* clean Mo(110) slab, etch step CH3Cl(g) → CH3 (on 3 Mo) + Cl (on 3 Mo) (CH3Cl breaking its C-Cl bond), 1.12 nm² cell: RPBE//r²SCAN+rVV10 (remark: not checked against measurements) reaction energy referenced to the separated reactants -2.28 eV
* O vacancy occupied by a single H atom in amorphous In-Ga-Zn-O (In:Ga:Zn = 1:2:1), mean over sites: hybrid DFT (HSE06) (remark: a learned potential made the glass; not checked against measurements) vacancy-filling energy per H relative to H2 gas, with charge 0 empty and +1 filled and the Fermi energy at the conduction-band minimum (negative if favorable) -0.28 eV, vacancy-filling energy per H relative to H2 gas, with charge +2 empty and +1 filled and the Fermi energy at the conduction-band minimum (negative if favorable) -0.72 eV
* amorphous In-Ga-Zn-O (In:Ga:Zn = 3:1:2), In atom (neighbours O at 2.03, 2.04, 2.08, 2.24 and 2.30 Å; nearest metal Zn at 3.01 Å; 5.35 Å from the defect) at an O vacancy (charge +1; the missing O was bonded to 1 In, 1 Ga and 2 Zn; nearest metals Ga at 1.9 Å, Zn at 2.0 Å, Zn at 2.4 Å, In at 2.6 Å and In at 3.4 Å): DFT (r2SCAN) (remark: a learned potential made the glass; this form is never the stable one in HSE06) integrated s spin density within the atom's PAW sphere 0.002 electrons, p-electron spin moment of the atom within its PAW sphere 0.001 electrons, d-orbital spin population in the atom's PAW sphere 0.000 electrons
* rutile SnO2 [P42/mnm], gallium–vacancy complex (Ga(Sn)–V(O)), charge +1, atom: Sn with 5 O at 1.97 to 2.04 Å, 2.3 Å from the defect: HSE06 ΔSCF on r²SCAN geometries (remark: such values missed their lab check, which had only other elements) change in tin 3d binding energy from its perfect-crystal value 0.93 eV
* amorphous HfO2 with 6.7 OH per nm², HfCl4 adsorbed on a full inhibitor layer of butylphosphonic acid (bound by BuPO3H2 + OH* → PC4H10O3* + H2O; 3.3 per nm²), less one molecule per cell,, 1.19 nm² cell: transition-state theory on ωB97M-V//r²SCAN+rVV10 (remark: not checked against measurements; one patch of a glass that a learned potential made; with estimated vibrations) Arrhenius desorption activation energy of the intact molecule at 250 °C 2.07 eV, decadic logarithm of the molecular desorption rate constant in s⁻¹ at 150 °C -6.5, decadic logarithm of the molecular desorption rate constant in s⁻¹ at 250 °C -1.7, decadic logarithm of the molecular desorption rate constant in s⁻¹ at 350 °C 1.5
* Σ89 (850)[001] symmetric tilt grain boundary in fcc Rh: DFT (r2SCAN) (remark: not checked against measurements) work of decohesion to relaxed, pristine free surfaces 3.90 J/m^2, bulk work of separation W_sep for the same planes as the GB 5.51 J/m^2
* [MoF6]- (solvent: water), octahedral, doublet: B3LYP-D4/C-PCM with 12 explicit outer waters average bond distance r(Mo–F) 1.895 angstrom, number of hydrogen bonds accepted from the solute by outer-shell water molecules 0.00, number of hydrogen bonds accepted from outer-sphere water molecules 3
* ZrAl3 [I4/mmm], (103) surface, outer planes as cut: Al/Al/Al/Al at depths of 0.0/0.4/0.8/1.2 Å, number 2 by rising energy of 2 such terminations, which differ deeper down, axes: 4.0 × 4.0 × 17.3 Å: optB88-vdW//rev-vdW-DF2 (remark: not checked against measurements) vacuum work function 4.26 eV; vs experiment: ZrAl3 (phase not stated): work function 3.31 eV (1400 K, approximate)
* a-Al2O3/a-SiO2 stack, Si atom (bonded to 4 O at 1.59 to 1.65 Å; 3.5 Å from the defect's centre; 2.2 Å into the amorphous SiO2 from the interface) at an O vacancy (charge 0; 1.2 Å into the amorphous Al2O3 from the interface) in a stack: r²SCAN ΔSCF on HSE06 geometries (remark: atoms' shifts narrowly missed their lab check; one small model of the interface; the frozen core made Si's shifts 12% too large in test molecules) Si 2p BE shift vs. the same atom without the defect -0.19 eV
* the reaction Ru(chd)(CO)3* → Ru(cyclo[CH2CHCHCHCHCH])(CO)3* + H* on Ru(0001) precovered with 10.1 O per nm², 1.59 nm² cell, chd: 1,3-cyclohexadiene: rev-vdW-DF2 length of the breaking C-H bond in the transition state 1.74 angstrom, absolute value of the transition-state imaginary frequency, frozen slab 329 1/cm, net adsorbate charge at the transition state from Bader analysis 0.64 e, ZPE(TS) − ZPE(reactant state) -0.12 eV
* RP-phase Ba2ZrO4, (001) film at +2% biaxial strain, space group P42/ncm: DFT (PBEsol) (remark: not checked against measurements) strain energy referenced to the fully relaxed, stress-free cell 57.9 meV per formula unit, mean in-plane stress (positive for tension) 3.8 GPa
* Ru(CH3)F4 adsorbate on RuAl(100), Al-terminated: r²SCAN+rVV10//rev-vdW-DF2 (remark: the same calculation in rev-vdW-DF2 missed its lab check) E_form using solid Ru and CH4, HF and H2 gases as references -4.47 eV
* Al-terminated Cmmm Al2Ti(010) with a flat, clean surface, cut with its top layer 1.89 Å above the next (Ti) layer, primitive surface cell, with the a axis shorter than b: DFT (r2SCAN) (remark: not checked against measurements) fraction of electrons undergoing interband reflection 0.02
* clean (100) surface of TiN, bis(ethylcyclopentadienyl)ruthenium adsorbed on a full inhibitor layer of 1,3-dimethylimidazol-2-ylidene (bound by IMe → C5H7N2* + ½ H2; 3.4 per nm²), 1.78 nm² cell: rev-vdW-DF2//r²SCAN+rVV10 (remark: not checked against measurements; its electronic state is in doubt) non-dissociative adsorption energy (negative if bound) -0.68 eV
* NiSi [Pnma], interstitial Zn: optB86b-vdW on r²SCAN geometries (remark: not checked against measurements; it pushes an atom of Ni off its site) Zn defect formation energy (reference: elemental bulk Zn) 2.29 eV
* an O vacancy in amorphous Ga-Zn oxide (Ga:Zn = 5:1), mean over samples: HISS + transition-state theory with r²SCAN prefactors (remark: a learned potential made the glass; not checked against measurements) log10 D_eff [cm²/s] (T = 100 °C, EF = CBM, trapping at q = 0) -42.3, log10 D_eff [cm²/s] (T = 200 °C, EF = CBM, trapping at q = 0) -33.5, log10 D_eff [cm²/s] (T = 300 °C, EF = CBM, trapping at q = 0) -27.7, log10 D_eff [cm²/s] (T = 400 °C, EF = CBM, trapping at q = 0) -23.7
* P-doped SiGe (F-43m, 2.2×10²⁰ cm⁻³, 0.926% of Si sites substituted), ordered alloy, periodic array of neutral dopants, at the undoped r2SCAN lattice, no spin-orbit coupling: DFT (r2SCAN) (remark: not checked against measurements) Ω_cell × rms electron–dopant matrix element Mkk′ for k and k′ 0.38 Å⁻¹ apart at 0.00 eV from the band edge 29 eV Å³
* Sn4As3 [R-3m], r2SCAN structure: hybrid DFT (HSE06) (remark: without dispersion, so weakly bound layers or chains may lie too far apart) specific Sharvin conductance, (0001) plane 0.285 ×10¹⁵ S/m², specific Sharvin conductance, (10-10) plane 0.413 ×10¹⁵ S/m², specific Sharvin conductance, (11-20) plane 0.421 ×10¹⁵ S/m², specific Sharvin conductance, (10-11) plane 0.410 ×10¹⁵ S/m²
* dissociation of gaseous NH2OH into NH2 and OH, parent molecule: hydroxylamine: PBE0-D3(BJ)//ωB97X-D3(BJ) (remark: not checked against measurements) bond cleavage energy at 0 K 2.59 eV
* GaAs [F-43m], ordered Zn-for-Ga substitution (1 per 8 Ga sites), neutral Ga7ZnAs8 cell of symmetry F-43m, in tension along [111], other stresses relaxed: DFT (r2SCAN) true stress σ at a tensile strain of 15% 13.2 GPa, true stress σ at a tensile strain of 16.5% 13.3 GPa, true stress σ at a tensile strain of 17.5% 13.3 GPa, true stress σ at a tensile strain of 18.8% 12.9 GPa, true stress σ at a tensile strain of 20% 8.64 GPa
* dimer-reconstructed Si(100)-(2×1) surface with each dimer atom capped by one H, etch step (*Si)SiF3 + HCl(g) → *SiH + SiClF3(g) (HCl breaking the last Si-Si back bond; once the site has reacted with 2 HF), 1.18 nm² cell: ωB97M-V//r²SCAN+rVV10 with a CCSD(T) cluster correction (remark: not checked against measurements; other bonds change too; the product probably lies well above its usual form) reaction energy from the separated reactants to the separated products 0.01 eV
* decomposition of adsorbed cyclo[CH(SiH3)CHCHCHCH] to adsorbed cyclo[CH(SiH2)CHCHCHCH] and adsorbed H on Si-terminated RhSi(011) (MnP structure type, cell axes b < a < c): harmonic transition-state theory on RPBE//rev-vdW-DF2 (remark: the barrier may be too low, as DFT didn't follow the whole path; it probably has a faster way to split) log10(k_rev/s⁻¹) at 300 °C, per site at unit coverages 2.6, log10 of the reaction probability per gas-surface collision at 300 °C -6.0
* W [Im-3m], Ni_W at the 1/2⟨111⟩ edge dislocation, Burgers vector 1/2⟨111⟩, line along ⟨112⟩, glide plane (110), one defect per 7.7 Å of line: DFT (PBEsol) distance between Ni and its closest neighboring atom in the bulk 2.72 angstrom, Löwdin charge of Ni in the bulk 0.48 e
* TiSi2 [Fddd], Ti-Si divacancy, with a the shortest axis and c the longest: RPBE + transition-state theory with r²SCAN vibrations (remark: the same calculation in r2SCAN missed its lab check on diffusion in compounds; a lower path may exist) log10 of the defect diffusion coefficient along the b axis in cm²/s at 300 °C -14.7
* InGaZnO4 in the amorphous state, Zn atom (bonded to 4 O; 2.69 Å from the defect) at an O vacancy (charge 0; the missing O was bonded to 2 In and 1 Zn; nearest metals Zn at 1.7 Å, In at 1.8 Å, In at 2.2 Å, Zn at 2.7 Å and Zn at 3.1 Å): HSE06 on r²SCAN geometries (remark: such values missed their lab check; a learned potential made the glass) nuclear quadrupole coupling constant C_Q of ⁶⁷Zn 24.8 MHz
* transition state of the gas-phase insertion Pt(CH3)3Cp + SiH2 → Pt(SiH2CH3)(CH3)2Cp, singlet path: ωB97X-D3(BJ) Pt···C separation in the bond undergoing cleavage 2.09 angstrom, Pt-C Mayer bond order (breaking bond) 0.86, Pt···Si separation in the nascent bond 2.61 angstrom, Mayer bond order of the incipient Pt···Si bond 0.49, Si···C separation in the nascent bond 2.65 angstrom, Mayer bond order of the incipient Si···C bond 0.20
* monoclinic (P21/c) ZrO2 with Ce on 6.25% of the cation sites, clamped to the polar phase's (001) plane at 0% biaxial strain, in its own lowest orientation, one quasi-random Zr30Ce2O64 cell: r²SCAN+rVV10 (remark: not checked against measurements) orientationally averaged static dielectric constant, clamped cell 20.7, clamped out-of-plane static dielectric constant with the long axis normal to the film and the 2-fold axis in-plane 17.4, average ion-clamped dielectric constant ε∞ 5.03, lowest eigenvalue of the clamped static dielectric tensor 17.1, intermediate principal value of the clamped static dielectric tensor 22.0, maximum principal value of the clamped static dielectric tensor (constant strain) 23.0
* Ba-doped tetragonal (P42/nmc) HfO2 with Ba on 3.12% of cation sites and compensating vacancies on 1.56% of O sites, clamped to the polar phase's (111) plane at -1% biaxial strain, in its own lowest orientation, one quasi-random Hf31BaO63 cell: DFT (LDA) (remark: the same calculation in r2SCAN+rVV10 missed its lab check; the tetragonal cell is distorted, and is tetragonal only on average) orientationally averaged static dielectric constant, clamped cell 29.8, static permittivity normal to the film at fixed strain, with its fourfold axis at about 55° to the film's normal 32.2, lowest eigenvalue of the clamped static dielectric tensor 25.8, intermediate principal value of the clamped static dielectric tensor 29.9, maximum principal value of the clamped static dielectric tensor (constant strain) 33.7
* substrate-free Hf0.5Zr0.5O2 film 8 cation layers thick, cut parallel to the (112) plane of the tetragonal P42/nmc crystal, indexed on a 3.6 × 3.6 × 5.2 Å cell, Hf and Zr in alternate planes, with 3 × (O replaced by 2 F) on each face per 37 Å² cell: one-shot HSE06 on r²SCAN+rVV10 orbitals and geometries (remark: not checked against measurements; the film left that phase as it relaxed, and what it became depends on the search) slab excess energy over the bulk crystal and isolated HF and H2O at 0 K, divided by the combined area of both faces -1.180 J/m^2, total energy referenced to the monoclinic (P21/c) bulk crystal and isolated HF and H2O at T = 0 K -211.7 meV per cation
* β-Si3N4(0001) with 6.0 × 10¹⁴ cm⁻² OH and 6.0 × 10¹⁴ cm⁻² NH, reaction N-H* + Mo(NMe2)4 → N-Mo(NMe2)3* + HNMe2 (Mo(NMe2)4 = tetrakis(dimethylamido)molybdenum), 1.50 nm² cell: r²SCAN+rVV10 (remark: not checked against measurements; other bonds change too; the product isn't quite the equation's; the slab has a lower form) reaction energy from the separated reactants to the separated products -0.12 eV
* W2C [P-31m], cobalt diffusion by exchange with a vacancy, on W's site, paired with a vacancy of W: DFT (r2SCAN) Bader charge of Co in the lowest-energy configuration 0.34 e, magnetic moment of Co in the lowest-energy state 0.92 μ_B, defect relaxation volume in the ground state -7.6 Å^3, shortest Co–C interatomic distance in the most stable configuration 1.95 angstrom
* Ag [Fm-3m], interstitial H, most stable site, H taken from H2 gas: PBEsol on rescaled r²SCAN geometries solution energy without ZPE correction 0.41 eV, zero-point-corrected dissolution energy (zero-point term from r²SCAN) 0.37 eV